Simulation summary

amorphous SiO2 with 4.1 F per nm², etch step (*O)2SiF2 + HF(g) + HF(g) → (*O)SiF3 + *OH + HF(g) (HF breaking the Si-O back bond, with a second HF as the proton's relay), at the Si that starts bonded to F at 1.56, F at 1.58, O at 1.60 and O at 1.61 Å, whose 1.61 Å bond breaks, 1.45 nm² cell by RPBE//r2SCAN+rVV10 (remark: not checked against measurements; a lower adsorbed state, with the proton already passed, may exist; one patch of a glass that a learned potential made; one site of one small amorphous model; the surface is metastable, as it has a lower form) -> co-adsorption energy of both molecules before reaction (negative if bound) 0.11 eV
Si(111):H with one H per top Si, etch step (*Si)3SiH + HF(g) + H2O(g) → (*Si)2SiHF + *SiH + H2O(g) (HF breaking the Si-Si back bond, with H2O as the proton's relay), in-plane supercell area: 1.15 nm2 by ωB97M-V//r2SCAN+rVV10 with a CCSD(T) cluster correction (remark: not checked against measurements) -> co-adsorption energy of both molecules before reaction (negative if bound) -0.57 eV, reaction energy (from the separated reactants to the separated products) -0.20 eV, reaction energy (from the separated reactants to the adsorbed products, before desorption) -0.39 eV, desorption energy of the gaseous product 0.19 eV